compound	symmetry	system	method	remark	result	experiment
ScAlN2 (scandium aluminum nitride)	P4/mmm	-	GGA-PBE	-	computed band-gap energy 0.72 eV	-
Na6O2BrI	P4/mmm	-	SevenNet-0 (machine-learned potential)	-	bulk modulus K 36 GPa	-
Al4GeSiS10	Pmn2_1	biaxial ε_∥ = +0.8%, (001) plane	GGA-PBE	-	cell volume per atom 22.1 Å^3/atom	-
GeBi2S2Te2	I-4m2	-	GGA-PBE	doubtful: it includes the strain energy of another functional's geometry	formation enthalpy -0.07 eV per atom	-
NiAs-type MoN	P63/mmc	-2.4% uniaxial strain along [0001]	r²SCAN	-	electronic DOS in a window of about ±0.2 eV centered on the Fermi energy 0.436 states/eV per atom; average Fermi velocity 7.166 10⁵ m/s	-
Pt2CuAl intermetallic	P4/mmm	+3% [110] uniaxial strain, lateral dimensions fixed	LDA	doubtful	tension-positive uniaxial stress 10.23 GPa	-
SbNbS4	P-6m2	biaxial ε_∥ = +2%, (0001) plane	LDA	-	cell volume per atom 19.8 Å^3/atom	-
VF2	P42/mnm	-	RPBE	without LO-TO splitting	top zone-centre optical mode 423 cm^-1	-
Na3LiS4	P-6m2	-3% uniaxial strain along [0001]	GGA-PBEsol	-	cell length a 4.337 Å; lattice parameter c 9.864 Å; ρ 2.110 g/cm³; mean nearest-neighbor separation 2.468 Å; shortest bond length from Li to its first coordination sphere 2.721 Å; maximum first-shell Li–neighbour separation r_max 2.721 Å	-
TiHfO4 (titanium hafnium oxide)	Cmmm	-	AM05	-	cell volume per atom 11.5 Å^3/atom	-
PtNi3Ge4 (platinum nickel germanide)	Pm	biaxial ε_∥ = +2.25%, (100) plane	GGA-PBE	-	electronic DOS in a window of about ±0.2 eV centered on the Fermi energy 0.375 states/eV per atom	-
Ga3V3N8 (gallium vanadium nitride)	P-6	-1.6% [11-20] uniaxial strain	GGA-PBEsol	-	elastic strain energy 1.006 meV/atom; tension-positive uniaxial stress -1.556 GPa	-
TaMoS2Se2	P-6m2	-	GGA-PBE	-	electronic DOS in a window of about ±0.2 eV centered on the Fermi energy 0.449 states/eV per atom	-
In3GaSe4	Cm	+3.6% uniaxial strain along [010]	PBE+D3(BJ)	-	maximum first-shell Se–neighbour separation r_max 2.678 Å; average strain perpendicular to the loading direction -1.044 %	-
GaSe (gallium selenide)	I4/mcm	+2.4% [110] uniaxial strain	GGA-PBEsol	-	computed band-gap energy 0.00 eV	unstrained GaSe (phase not stated): band gap 2.05 eV (298 K)
Sn2GeSiO8	Cmmm	-0.75% [010] uniaxial strain	rigid-ion Morse (force field)	-	cell volume per atom 10.3 Å^3/atom	-